{"formula": "bare molybdenum(110) versus amorphous SiO2, OH coverage 4.1 nm⁻²", "case": "initial uptake of MoOCl4 after the inhibitor 3-hexyne (100 Pa; a full layer wherever it stays), precursor gas at 10 Pa", "xc": "transition-state theory on rev-vdW-DF2//r2SCAN+rVV10 (no better than guessing on published processes)", "remark": "this method missed its lab check on sticking probabilities; first steps on ideal surfaces, not a film's selectivity; one patch of a glass that a learned potential made; the limits are for a further step that takes 1 s or no time; the slab has a lower form; this approach missed its lab check on selectivity; uptake on Mo(110) is rough", "lower bound on the orders of magnitude by which uptake is faster on Mo(110) than on SiO2 at 250 °C": 0.8, "lower bound on the orders of magnitude by which uptake is faster on Mo(110) than on SiO2 at 400 °C": -2.2, "lower bound on the orders of magnitude by which uptake is faster on Mo(110) than on SiO2 at 550 °C": -4.1, "upper limit of log10(R_Mo(110)/R_SiO2) for uptake at 250 °C": 2.3, "upper limit of log10(R_Mo(110)/R_SiO2) for uptake at 400 °C": 2.9, "upper limit of log10(R_Mo(110)/R_SiO2) for uptake at 550 °C": 3.2}